Computed values

- BP [F-43m], shifted (110) antiphase boundary: LDA on r²SCAN geometries (remark: not checked against measurements) planar fault energy 1856 mJ/m²
- Ir-Al compound IrAl [Pm-3m], (112) antiphase boundary, R = 1/2[11-1], after in-plane sliding away from the ideal structure: PBEsol on r²SCAN geometries (remark: the same calculation in r2SCAN missed its lab check) planar fault energy 1043 mJ/m²
- AlN [P63mc], I1 stacking fault on (0001), with 2×10²⁰ free electrons per cm³: r2SCAN (remark: not checked against measurements) planar fault energy 93.4 mJ/m²
- Ir3Ta [Pm-3m], coherent twin boundary on (111): RPBE on r²SCAN geometries (remark: not checked against measurements) planar fault energy -5.8 mJ/m²
- SiC [P6_3mc], (1,3) single Shockley-type stacking fault on (0001), 4H polytype, Zhdanov notation read towards the Si face: PBEsol on r²SCAN geometries planar fault energy 17.7 mJ/m²
- Ag [Fm-3m], intrinsic-type stacking fault on the (111) plane, 3% out-of-plane tensile strain, with work against the resulting constant stress counted in the energy: PBEsol on r²SCAN geometries (remark: not checked against measurements) planar fault energy 17.0 mJ/m²
- C [Fd-3m], CTB on (111), compressed by 3% perpendicular to the plane, with the work term for that constant stress included: PBEsol on r²SCAN geometries (remark: not checked against measurements) planar fault energy 222 mJ/m²
- GaN (gallium nitride) [P6_3mc], IDB* inversion domain boundary on (10-10): HSE06 on r²SCAN geometries (remark: not checked against measurements) planar fault energy 308 mJ/m²
- AlSb (aluminum antimonide) [F-43m], CTB on (111), rotation-type twin, free-carrier density 10×10²⁰ e⁻/cm³: PBEsol on r²SCAN geometries (remark: not checked against measurements) planar fault energy 6.4 mJ/m²
- AlAs [F-43m], intrinsic stacking fault on (111), with 10×10²⁰ free electrons per cm³: PBEsol on r²SCAN geometries (remark: not checked against measurements) planar fault energy 44.2 mJ/m²
- BeTe (beryllium telluride) [F-43m], shifted (110) antiphase boundary, after a lateral shift from the ideal structure: r2SCAN (remark: not checked against measurements) planar fault energy 551 mJ/m²
- CdTe (cadmium telluride) [F-43m], intrinsic-type stacking fault on the (111) plane, short supercell: r2SCAN (remark: this method missed its lab check on alloys) planar fault energy 9.0 mJ/m²
- GaP (gallium phosphide) [F-43m], CTB on (111), rotation twin, p = 2×10²⁰ cm⁻³: r2SCAN (remark: not checked against measurements) planar fault energy 20.8 mJ/m²
- Nb [Im-3m], coherent twin boundary on (112), after sliding sideways from the ideal structure, under 2% tensile biaxial strain in the plane: RPBE on r²SCAN geometries (remark: not checked against measurements) planar fault energy 227 mJ/m²
- Sc [P6_3/mmc], (0001) I3 (T2) stacking fault: LDA on r²SCAN geometries (remark: not checked against measurements) planar fault energy 135 mJ/m²
- Ir [Fm-3m], intrinsic-type stacking fault on the (111) plane: r2SCAN planar fault energy 437 mJ/m², unrelaxed fault energy 447 mJ/m²
- Rh-Al compound RhAl [Pm-3m], (110) antiphase boundary, R = 1/2[1-11], after in-plane sliding away from the ideal structure: r2SCAN (remark: this method missed its lab check) planar fault energy 744 mJ/m²
- InP (indium phosphide) [F-43m], intrinsic-type stacking fault on the (111) plane, 3% out-of-plane tensile strain, with work against the resulting constant stress counted in the energy: r2SCAN (remark: not checked against measurements) planar fault energy 14.9 mJ/m²
- GaSb (gallium antimonide) [F-43m], CTB on (111), rotation-type twin, free-carrier density 10×10²⁰ e⁻/cm³: LDA on r²SCAN geometries (remark: not checked against measurements) planar fault energy 12.9 mJ/m²
- CdSe (cadmium selenide) [F-43m], three-layer twin on (111), both boundaries taken together: HSE06 on r²SCAN geometries (remark: not checked against measurements) planar fault energy -1.0 mJ/m²
- BN [F-43m], CTB on (111), rotation twin, p = 2×10²⁰ cm⁻³: LDA on r²SCAN geometries (remark: not checked against measurements) planar fault energy 83.1 mJ/m²
- Cu-Pt compound Cu3Pt [Pm-3m], CTB on (111): LDA on r²SCAN geometries (remark: not checked against measurements) planar fault energy 19.7 mJ/m²
- InAs (indium arsenide) [F-43m], CTB on (111), rotation-type twin, free-carrier density 2×10²⁰ e⁻/cm³: LDA on r²SCAN geometries (remark: not checked against measurements) planar fault energy 18.6 mJ/m²
- ZnSe (zinc selenide) [F-43m], (110) antiphase boundary, after a lateral shift from the ideal structure: PBEsol on r²SCAN geometries (remark: not checked against measurements) planar fault energy 1755 mJ/m²